Formula	System	Theory	Remark	Result
amorphous InGaO_x (In/Ga = 1/1)	O atom (bonded to 2 In and 1 Ga; 3.95 Å from the defect) at an O vacancy holding one H (charge -1; as H on metal; the missing O was bonded to 2 In and 2 Ga; nearest metals Ga at 1.9 Å, In at 2.1 Å, In at 2.2 Å, Ga at 2.3 Å and Ga at 3.6 Å)	LAK on r²SCAN geometries	such values missed their lab check; a learned potential made the glass; metals trap two of the electrons, and in HSE06 such forms are almost never as stable as charge +1	¹⁷O quadrupolar coupling constant C_Q 3.10 MHz
amorphous GaZnO_x (Ga/Zn = 5/1)	O atom (bonded to 4 Ga at 1.90 to 2.25 Å), defect-free quenched configuration #5	HSE06 on r²SCAN geometries	such values missed their lab check; a learned potential made the glass; the sign means little, as η is near 1	¹⁷O quadrupolar coupling constant C_Q 3.38 MHz
amorphous GaZnO_x (Ga/Zn = 1/2)	O atom (bonded to 1 Ga and 3 Zn; 3.20 Å from the defect) at interstitial H (charge +1; as a hydroxyl; nearest metals Ga at 2.5 Å, Zn at 2.6 Å, Zn at 2.7 Å, Ga at 2.8 Å and Zn at 3.0 Å)	DFT-r2SCAN	such values missed their lab check; a learned potential made the glass; includes a lasting rearrangement of the glass	¹⁷O quadrupolar coupling constant C_Q -2.61 MHz; quadrupolar asymmetry parameter η_Q 0.68
amorphous InGaO_x (In/Ga = 1/5)	O atom (bonded to 1 In and 2 Ga; 2.61 Å from the defect) at interstitial H (charge -1; as H on metal; nearest metals In at 1.8 Å, Ga at 2.5 Å, Ga at 2.7 Å, Ga at 2.9 Å and Ga at 3.0 Å)	LAK on r²SCAN geometries	such values missed their lab check; a learned potential made the glass; usually not the lowest form at this charge	¹⁷O quadrupolar coupling constant C_Q 5.50 MHz
amorphous InZnO_x (In/Zn = 1/1)	O atom (bonded to 2 In and 2 Zn at 1.98 to 2.12 Å), defect-free quenched configuration #5	DFT-r2SCAN	such values missed their lab check; a learned potential made the glass	¹⁷O quadrupolar coupling constant C_Q 3.34 MHz; quadrupolar asymmetry parameter η_Q 0.16
non-crystalline In–Ga–Zn oxide with [In]:[Ga]:[Zn] = 2:3:1	O atom (bonded to 3 In and 1 Zn; 3.18 Å from the defect) at interstitial H (charge +1; as a hydroxyl; nearest metals Ga at 2.5 Å, Zn at 2.6 Å, Zn at 2.8 Å, In at 2.9 Å and In at 2.9 Å)	LAK on r²SCAN geometries	such values missed their lab check; a learned potential made the glass	¹⁷O quadrupolar coupling constant C_Q 1.07 MHz
non-crystalline In–Ga–Zn oxide with [In]:[Ga]:[Zn] = 2:1:2	O atom (bonded to 3 In and 1 Zn; 3.34 Å from the defect) at interstitial H (charge +1; as a hydroxyl; nearest metals Zn at 2.5 Å, In at 2.7 Å, Zn at 2.7 Å, In at 2.8 Å and In at 3.5 Å)	HSE06 on r²SCAN geometries	such values missed their lab check; a learned potential made the glass; includes a lasting rearrangement of the glass	¹⁷O quadrupolar coupling constant C_Q -2.50 MHz
non-crystalline In–Ga–Zn oxide with [In]:[Ga]:[Zn] = 1:3:6	O atom (bonded to 2 In and 2 Zn; 2.72 Å from the defect) (the higher in coupling of 2 such) at an O vacancy holding two H (charge 0; as two H on metals; the missing O was bonded to 3 In and 1 Zn; nearest metals Zn at 2.3 Å, In at 2.3 Å, In at 2.4 Å, In at 2.5 Å and In at 3.0 Å)	LAK on r²SCAN geometries	such values missed their lab check; a learned potential made the glass	¹⁷O quadrupolar coupling constant C_Q 3.02 MHz
amorphous GaZnO_x (Ga/Zn = 1/5)	O atom (bonded to 4 Zn; to 3 Zn without the defect; 3.35 Å from the defect) at interstitial H (charge -1; as a hydroxyl; nearest metals Zn at 2.4 Å, Zn at 2.5 Å, Zn at 2.5 Å, Zn at 2.8 Å and Zn at 3.1 Å)	LAK on r²SCAN geometries	such values missed their lab check; a learned potential made the glass; it may ionize in a larger cell; metals trap two of the electrons, and in HSE06 such forms are almost never as stable as charge +1	¹⁷O quadrupolar coupling constant C_Q 1.79 MHz
non-crystalline In–Ga–Zn oxide with [In]:[Ga]:[Zn] = 2:1:3	O atom (bonded to 1 Ga and 2 Zn; 2.86 Å from the defect) at an O vacancy holding one H (charge +1; as H on metal; the missing O was bonded to 2 In and 2 Zn; nearest metals Zn at 2.0 Å, In at 2.1 Å, In at 2.4 Å, Zn at 2.5 Å and Zn at 3.5 Å)	LAK on r²SCAN geometries	such values missed their lab check; a learned potential made the glass	¹⁷O quadrupolar coupling constant C_Q 4.24 MHz
amorphous In-Zn oxide (In:Zn = 5:1)	O atom (neighbours In at 2.13 Å (which has 5 O), In at 2.16 Å (5 O), In at 2.28 Å (6 O), In at 2.38 Å (5 O); 2.61 Å from the defect) at interstitial H (charge -1; as H on metal; nearest metals In at 1.9 Å, In at 1.9 Å, In at 2.3 Å, In at 3.0 Å and Zn at 3.6 Å)	DFT-r2SCAN	such values missed their lab check; a learned potential made the glass; usually not the lowest form at this charge	¹⁷O quadrupolar coupling constant C_Q 3.11 MHz; quadrupolar asymmetry parameter η_Q 0.10
amorphous InZnO_x (In/Zn = 2/1)	O atom (neighbours In at 2.08 Å (which has 5 O), In at 2.09 Å (5 O), In at 2.13 Å (5 O); 2.63 Å from the defect) at an O vacancy holding one H (charge +1; as H on metal; the missing O was bonded to 3 In and 1 Zn; nearest metals In at 2.1 Å, In at 2.2 Å, In at 2.5 Å, Zn at 2.7 Å and In at 3.6 Å)	LAK on r²SCAN geometries	such values missed their lab check; a learned potential made the glass; includes a lasting rearrangement of the glass	¹⁷O quadrupolar coupling constant C_Q 4.22 MHz; quadrupolar asymmetry parameter η_Q 0.36
amorphous GaZnO_x (Ga/Zn = 2/1)	O atom (bonded to 2 Ga and 1 Zn; 3.21 Å from the defect) at interstitial H (charge -1; as H on metal; nearest metals Ga at 1.6 Å, Zn at 1.8 Å, Ga at 2.9 Å, Ga at 3.2 Å and Zn at 3.2 Å)	HSE06 on r²SCAN geometries	such values missed their lab check; a learned potential made the glass; usually not the lowest form at this charge	¹⁷O quadrupolar coupling constant C_Q 6.09 MHz
amorphous InGaO_x (In/Ga = 3/1)	O atom (bonded to 2 In and 1 Ga at 1.95 to 2.08 Å), defect-free quenched configuration #5	HSE06 on r²SCAN geometries	such values missed their lab check; a learned potential made the glass	¹⁷O quadrupolar coupling constant C_Q 5.79 MHz
amorphous InGaO_x (In/Ga = 2/1)	O atom (bonded to 3 In and 1 Ga; to 2 In and 1 Ga without the defect; 3.87 Å from the defect) at interstitial H (charge +1; as a hydroxyl; nearest metals In at 2.5 Å, In at 2.6 Å, Ga at 2.6 Å, In at 3.0 Å and In at 3.3 Å)	DFT-r2SCAN	such values missed their lab check; a learned potential made the glass	¹⁷O quadrupolar coupling constant C_Q -3.35 MHz; quadrupolar asymmetry parameter η_Q 0.79
amorphous InZnO_x (In/Zn = 1/2)	O atom (bonded to 2 In and 2 Zn; 2.44 Å from the defect) at an O vacancy (charge +2; the missing O was bonded to 1 In and 3 Zn; nearest metals Zn at 2.3 Å, In at 2.4 Å, Zn at 2.8 Å, Zn at 2.9 Å and Zn at 3.0 Å)	HSE06 on r²SCAN geometries	such values missed their lab check; a learned potential made the glass	¹⁷O quadrupolar coupling constant C_Q -4.84 MHz
amorphous InGaO_x (In/Ga = 1/2)	O atom (bonded to 1 In and 2 Ga; 2.84 Å from the defect) at an O vacancy (charge +2; the missing O was bonded to 2 In and 1 Ga; nearest metals Ga at 2.1 Å, In at 2.2 Å, In at 2.4 Å, Ga at 2.9 Å and Ga at 3.4 Å)	LAK on r²SCAN geometries	such values missed their lab check; a learned potential made the glass	¹⁷O quadrupolar coupling constant C_Q 4.34 MHz
non-crystalline In–Ga–Zn oxide with [In]:[Ga]:[Zn] = 1:1:4	O atom (neighbours Zn at 1.94 Å (which has 4 O), Zn at 1.98 Å (4 O), Zn at 2.01 Å (4 O), Zn at 2.17 Å (5 O); 2.06 Å from the defect) at an O vacancy (charge +2; the missing O was bonded to 4 Zn; nearest metals Zn at 1.9 Å, Zn at 2.0 Å, Zn at 2.2 Å, Zn at 2.5 Å and Zn at 3.4 Å)	DFT-r2SCAN	such values missed their lab check; a learned potential made the glass; includes a lasting rearrangement of the glass; the sign means little, as η is near 1	¹⁷O quadrupolar coupling constant C_Q -2.90 MHz; quadrupolar asymmetry parameter η_Q 1
Ga2O3 in the amorphous phase	O atom (bonded to 3 Ga; 3.25 Å from the defect) at interstitial H (charge -1; as a hydroxyl; nearest metals Ga at 2.5 Å, Ga at 2.5 Å, Ga at 2.8 Å, Ga at 2.9 Å and Ga at 3.1 Å)	LAK on r²SCAN geometries	such values missed their lab check; a learned potential made the glass; metals trap two of the electrons	¹⁷O quadrupolar coupling constant C_Q 5.69 MHz
amorphous In-Ga-Zn oxide (In:Ga:Zn = 1:3:2)	O atom (bonded to 2 Ga and 1 Zn; 3.08 Å from the defect) at an O vacancy with one H 3.8 Å away (charge -1; as H on metal; the missing O was bonded to 3 Ga; the metals nearest to the vacant site are Ga at 1.4 Å, In at 2.1 Å, Zn at 2.4 Å, Ga at 3.3 Å and Ga at 3.4 Å)	DFT-r2SCAN	such values missed their lab check; a learned potential made the glass; metals trap two of the electrons, and in HSE06 such forms are almost never as stable as charge +1	¹⁷O quadrupolar coupling constant C_Q 6.17 MHz; quadrupolar asymmetry parameter η_Q 0.22
amorphous Ga-Zn oxide (Ga:Zn = 1:1)	O atom (bonded to 2 Ga and 1 Zn; 2.79 Å from the defect) at an O vacancy with one H 4.0 Å away (charge -1; as H on metal; the missing O was bonded to 2 Ga and 2 Zn; the metals nearest to the vacant site are Ga at 1.3 Å, Zn at 1.8 Å, Zn at 2.1 Å, Zn at 3.2 Å and Zn at 3.4 Å)	HSE06 on r²SCAN geometries	such values missed their lab check; a learned potential made the glass; metals trap two of the electrons; the sign means little, as η is near 1	¹⁷O quadrupolar coupling constant C_Q 4.87 MHz
non-crystalline In–Ga–Zn oxide with [In]:[Ga]:[Zn] = 3:1:1	O atom (bonded to 2 In, 1 Ga and 1 Zn at 1.92 to 2.31 Å), defect-free quenched configuration #7	DFT-r2SCAN	such values missed their lab check; a learned potential made the glass	¹⁷O quadrupolar coupling constant C_Q 2.04 MHz; quadrupolar asymmetry parameter η_Q 0.79
non-crystalline In–Ga–Zn oxide with [In]:[Ga]:[Zn] = 1:2:1	O atom (bonded to 2 Ga and 1 Zn; 3.36 Å from the defect) at interstitial H (charge +1; as a hydroxyl; nearest metals Ga at 2.3 Å, Ga at 2.6 Å, In at 2.7 Å, Ga at 2.8 Å and In at 3.0 Å)	LAK on r²SCAN geometries	such values missed their lab check; a learned potential made the glass	¹⁷O quadrupolar coupling constant C_Q 3.88 MHz
In2O3 in the amorphous phase	O atom (bonded to 3 In; 2.70 Å from the defect) at an O vacancy holding one H (charge +1; as H on metal; the missing O was bonded to 4 In; nearest metals In at 2.2 Å, In at 2.3 Å, In at 2.3 Å, In at 2.6 Å and In at 3.9 Å)	DFT-r2SCAN	such values missed their lab check; a learned potential made the glass	¹⁷O quadrupolar coupling constant C_Q 3.69 MHz; quadrupolar asymmetry parameter η_Q 0.81
non-crystalline In–Ga–Zn oxide with [In]:[Ga]:[Zn] = 5:1:6	O atom (bonded to 3 In and 1 Zn at 1.98 to 2.30 Å), defect-free quenched configuration #6	HSE06 on r²SCAN geometries	such values missed their lab check; a learned potential made the glass; the sign means little, as η is near 1	¹⁷O quadrupolar coupling constant C_Q -1.66 MHz
amorphous InZnO_x (In/Zn = 1/3)	O atom (bonded to 5 Zn; 2.49 Å from the defect) at interstitial H (charge +1; as a hydroxyl; nearest metals Zn at 2.2 Å, Zn at 2.3 Å, Zn at 2.5 Å, Zn at 2.7 Å and Zn at 2.7 Å)	DFT-r2SCAN	such values missed their lab check; a learned potential made the glass	¹⁷O quadrupolar coupling constant C_Q -2.00 MHz; quadrupolar asymmetry parameter η_Q 0.65
non-crystalline In–Ga–Zn oxide with [In]:[Ga]:[Zn] = 3:2:1	O atom (bonded to 1 In and 2 Ga at 1.84 to 2.06 Å), defect-free quenched configuration #6	HSE06 on r²SCAN geometries	such values missed their lab check; a learned potential made the glass	¹⁷O quadrupolar coupling constant C_Q 5.86 MHz
amorphous In-Ga-Zn oxide (In:Ga:Zn = 10:1:1)	O atom (bonded to 2 In and 1 Zn; to 3 In and 1 Zn without the defect; 2.74 Å from the defect) at an O vacancy (charge 0; the missing O was bonded to 4 In; nearest metals In at 1.4 Å, In at 2.1 Å, In at 2.2 Å, In at 2.5 Å and In at 3.8 Å)	DFT-r2SCAN	such values missed their lab check; a learned potential made the glass; it may ionize in a larger cell	¹⁷O quadrupolar coupling constant C_Q -3.28 MHz; quadrupolar asymmetry parameter η_Q 0.40
non-crystalline In–Ga–Zn oxide with [In]:[Ga]:[Zn] = 4:1:1	O atom (bonded to 2 In and 1 Ga; 3.11 Å from the defect) at an O vacancy (charge +2; the missing O was bonded to 2 In and 1 Ga; nearest metals Ga at 2.2 Å, In at 2.3 Å, In at 2.4 Å, Zn at 3.0 Å and In at 3.0 Å)	HSE06 on r²SCAN geometries	such values missed their lab check; a learned potential made the glass; includes a lasting rearrangement of the glass	¹⁷O quadrupolar coupling constant C_Q 2.07 MHz
non-crystalline In–Ga–Zn oxide with [In]:[Ga]:[Zn] = 1:4:1	O atom (bonded to 2 Ga and 1 Zn; 3.97 Å from the defect) at an O vacancy (charge 0; the missing O was bonded to 3 Ga; nearest metals Ga at 1.4 Å, Ga at 1.7 Å, Ga at 2.4 Å, Ga at 3.5 Å and In at 3.6 Å)	HSE06 on r²SCAN geometries	such values missed their lab check; a learned potential made the glass	¹⁷O quadrupolar coupling constant C_Q 5.71 MHz
amorphous InGaZnO4 of low density (4.75 g/cm³)	O atom (of a hydroxyl; neighbours Ga at 1.88 Å (which has 4 O), In at 2.14 Å (4 O); H at 0.967 Å; 0.97 Å from the defect) at two interstitial H from a split H2 (charge 0; as one H on metal and a hydroxyl; the metals nearest to either H are Zn at 1.9 Å, In at 1.9 Å, Ga at 2.4 Å, In at 2.5 Å and Zn at 3.2 Å)	HSE06 on r²SCAN geometries	such values missed their lab check; a learned potential made the glass	¹⁷O quadrupolar coupling constant C_Q 7.72 MHz; quadrupolar asymmetry parameter η_Q 0.69